Within r²SCAN+rVV10, triclinic C₁₈H₁₇N₃OS [P1̄] is found to have an electron effective mass for density of states calculations of 4.5 m₀, an effective density of states at the conduction band edge at 300 K of 2.4e+20 cm⁻³, an energy difference between the first and second conduction bands of 0.13 eV, a hole effective mass of 12 m₀, a valence-band density-of-states effective mass of 11 m₀ and a N_v at 300 K of 9e+20 cm⁻³.